DFT results

rev-vdW-DF2 gives the reaction Hf(N(CH3)2)(NH2)(Cp)* → Hf(N(CH3)2)Cp(NH)* + H* on Hf/N-terminated HfN(100) (remark: this method puts whole depositions too far uphill) a ΔEr (each adsorbed species calculated separately) of -0.53 eV.

optB88-vdW//rev-vdW-DF2 gives the bond scission of adsorbed CH₃C(CH₂)₂NH₂ that gives CH₃C(CH)(CH₂)NH₂* and H* on platinum (111) (remark: not checked against measurements) a ΔEr (each adsorbed species calculated separately) of 0.76 eV.

r2SCAN+rVV10 predicts that the etch step (*Si)2(*SiI)SiI + Br(g) → (*Si)2SiIBr + *SiI• (Br• breaking the Si-Si dimer bond) on Si(100)-(2×1) slab fully I-capped at the dimers, one I per dimer atom (surface area of 1.18 nm² per cell) (remark: not checked against measurements; includes the strain of a crowded layer; other bonds change too; without the halogen atom's spin-orbit coupling) has a reaction energy from the separated reactants to the product, at the best site found of 0.05 eV.

optB88-vdW//rev-vdW-DF2 predicts that the reaction Zr(N(CH3)2)3(Cp)* + H* → Zr(N(CH3)2)3* + CpH* on Al-terminated D023-ZrAl3(110) (remark: this method puts whole depositions too far uphill) has a ΔEr (each adsorbed species calculated separately) of -0.45 eV.

rev-vdW-DF2//r2SCAN+rVV10 gives the reaction H* + H* → H2(g) (recombinative desorption) at two bonded surface atoms (Ga-H and N-H) on otherwise clean (101̄0) surface of GaN subjected to +1.5% strain in the surface plane (A = 1.35 nm² per surface cell) (remark: not checked against measurements) a reaction energy to the separated products of 1.72 eV, a reaction energy with products still adsorbed of 1.62 eV and an energy cost of desorbing the gaseous product from the surface of 0.10 eV.

rev-vdW-DF2 gives the reaction Me-amd* → CH3CNCH3* + CH3N* on Al/Cu-terminated θ-CuAl2(101) (Me-amd: N,N'-dimethylacetamidinate) (remark: not checked against measurements) a ΔEr (each adsorbed species calculated separately) of -0.11 eV.

optB88-vdW//rev-vdW-DF2 predicts that AlHCl₂* → AlCl₂* + H*, Al/Cu-terminated η2-CuAl(001), axes b < c < a (remark: this method puts whole depositions too far uphill) has a ΔEr (each adsorbed species calculated separately) of 0.26 eV.

r2SCAN+rVV10 gives the reaction Si-O + NH3 → Si-NH2 + H-O of one molecule with one Si-O bond in amorphous SiO_x network with stoichiometry x = 1.5 (represented by Si₄₄O₆₆) (site selected as typical, Si–O distance 1.61 Å, first shell of 4 O for the attacked Si and 2 Si for the leaving O, Si–O–Si = 165°) (remark: this method missed its lab check on reaction energies; the glass is a bond-switching model; other bonds change too) a reaction energy ΔE referenced to the isolated molecule and the bare glass, negative if favorable of 1.27 eV.

optB88-vdW//rev-vdW-DF2 gives the bond scission of adsorbed N₂H₄ that gives NH₂NH* and H* on iridium (100) (remark: not checked against measurements) a ΔEr (each adsorbed species calculated separately) of -0.36 eV.

RPBE//rev-vdW-DF2 gives the reaction CHCCHCHCHCCH* + O* → CHCCHCHCHCC* + OH* on Rh(100) (remark: not checked against measurements) a ΔEr (each adsorbed species calculated separately) of 0.13 eV.

RPBE//rev-vdW-DF2 predicts that the reaction Al(EtCp)Cl2* → AlCl2* + (EtCp)* on Al-terminated Ni2Al3(10-11) (remark: this method puts whole depositions too far uphill) has a ΔEr (each adsorbed species calculated separately) of -0.26 eV.

HSE06-D3(BJ)//r2SCAN+rVV10 predicts that the etch step SF4(g) → F (on 1 Hf) + F (on 2 Hf) + SF2 (on 1 O), with the surface's Hf-O parted (SF4 breaking its S-F bond) on bare m-HfO₂(001) surface (surface area of 1.06 nm² per cell) (remark: not checked against measurements; the surface is metastable, as it has a lower form) has an energy of the product relative to the separated reactants of -4.93 eV.

r2SCAN+rVV10 gives the reaction AsH2* → AsH* + H* (decomposition of an adsorbed fragment; the group's H moves to a surface Ge atom that is two bonds from its site, and its As atom bonds to a surface Ge atom that is two bonds from its site) at the two atoms of one dimer (Ge-AsH2 and Ge-H) on otherwise unpassivated Si(001)-(2×1) with Ge in the topmost layer (A = 2.36 nm² per surface cell) (remark: not checked against measurements; a bare dimer is flat rather than buckled in some state; a state with two lone dangling bonds may have a lower, spin-polarized form) a ΔE_rxn of -0.01 eV.

r2SCAN+rVV10 gives the reaction CH3* + H* → CH4(g) (recombinative desorption) at two bonded surface atoms (Ga-CH3 and Sb-H) on otherwise clean GaAs(110) (1.35 nm² cell) (remark: not checked against measurements) a reaction energy to the separated products of -0.45 eV, a reaction energy with products still adsorbed of -0.63 eV and an energy cost of desorbing the gaseous product from the surface of 0.18 eV.

r2SCAN+rVV10//rev-vdW-DF2 predicts that the dissociation of SiH₂CH₃* into SiHCH₃* and H* on the Si-terminated HfSi(210) surface (lattice parameters b < c < a) (remark: not checked against measurements) has a ΔEr (each adsorbed species calculated separately) of 0.17 eV.

RPBE//rev-vdW-DF2 gives the reaction H₂O* + Cl* → HCl* + OH* on the Si/Ti-terminated Ti₅Si₃(0001) surface (remark: not checked against measurements; the program warned about an electronic state) a ΔEr (each adsorbed species calculated separately) of 0.92 eV.